hydrogen at the Σ3 (111) coherent twin boundary with a [1-10] tilt axis in fcc copper (interstitial solute, 6.02×10¹⁴ atoms/cm²) was studied in PBEsol + Landauer transport (remark: the same calculation in r2SCAN missed its lab check on pure metals' clean boundaries; the solute hardly binds there; the solute's site lies off the boundary plane; may not be converged), where its segregation-induced change in GB specific resistance equals 0.0847 fΩ m², its resistance-area product equals 0.111 fΩ m², its average reflection probability R equals 11.0 % and its conductance per area from the Landauer formula equals 0.9917 ×10¹⁵ S/m².
N at the (10-11)[1-210] symmetric tilt grain boundary in hcp Ru (interstitial, 1.52 solute atoms per nm²) was studied in LAK + Landauer transport (remark: the same calculation in r2SCAN missed its lab check on pure metals' clean boundaries; may not be converged), where its segregation-induced change in GB specific resistance equals 0.135 fΩ m², its resistance-area product equals 0.422 fΩ m², its average reflection probability R equals 40.7 % and its conductance per area from the Landauer formula equals 0.9654 ×10¹⁵ S/m².
Within PBEsol + Landauer transport, Ti occupying Si sites at the (113) twin plane in C54 TiSi2 (solute density 1.4 per nm², axis labels chosen so that a < b < c) (remark: the same calculation in r2SCAN missed its lab check on pure metals' clean boundaries; may not be converged) is found to have a segregation-induced change in GB specific resistance of 0.090 fΩ m², a resistance-area product of 1.75 fΩ m², an average reflection probability R of 51.2 % and a conductance per area from the Landauer formula of 0.2931 ×10¹⁵ S/m².
the C11b MoSi2 (112)[1-10] symmetric tilt GB with Cl on Si sites (1.22 solute atoms/nm²) was studied in LAK + Landauer transport (remark: the same calculation in r2SCAN missed its lab check on pure metals' clean boundaries; may not be converged; sensitive to the cell, as the crystal has few channels), where its segregation-induced change in GB specific resistance equals 3.1 fΩ m², its resistance-area product equals 19.5 fΩ m², its average reflection probability R equals 69.4 % and its conductance per area from the Landauer formula equals 0.03556 ×10¹⁵ S/m².
Within PBEsol + Landauer transport, the H-doped Σ5 (310)[001] symmetric tilt grain boundary in bcc Mo (interstitial solute, 6.37×10¹⁴ atoms/cm²) (remark: the same calculation in r2SCAN missed its lab check on pure metals' clean boundaries) is found to have a segregation-induced change in GB specific resistance of 0.153 fΩ m², a resistance-area product of 0.789 fΩ m², an average reflection probability R of 50.0 % and a conductance per area from the Landauer formula of 0.6330 ×10¹⁵ S/m².
Within r²SCAN + Landauer transport, the Σ5 (310)[001] symmetric tilt GB in CsCl-type NiAl with Zn on Al sites (1.29 solute atoms/nm²) (remark: this method missed its lab check on pure metals' clean boundaries; may not be converged) is found to have a segregation-induced change in GB specific resistance of -0.022 fΩ m², a resistance-area product of 0.553 fΩ m², an average reflection probability R of 35.6 % and a conductance per area from the Landauer formula of 0.6445 ×10¹⁵ S/m².
Within PBEsol + Landauer transport, substitutional S on the Al site of the Σ9(221)[1-10] symmetric tilt grain boundary in CsCl-type RuAl (3.75 solute atoms/nm²) (remark: the same calculation in r2SCAN missed its lab check on pure metals' clean boundaries; the solute changed the boundary's structure; may not be converged) is found to have a segregation-induced change in GB specific resistance of 0.367 fΩ m², a resistance-area product of 1.19 fΩ m², an average reflection probability R of 62.1 % and a conductance per area from the Landauer formula of 0.5232 ×10¹⁵ S/m².
Within LAK + Landauer transport, interstitial O at the (211) twin boundary in θ-CuAl2 (2.71 solute atoms per nm²) (remark: the same calculation in r2SCAN missed its lab check on pure metals' clean boundaries; may include another fault beside the boundary; may not be converged) is found to have a segregation-induced change in GB specific resistance of 0.085 fΩ m², a resistance-area product of 1.03 fΩ m², an average reflection probability R of 49.0 % and a conductance per area from the Landauer formula of 0.4749 ×10¹⁵ S/m².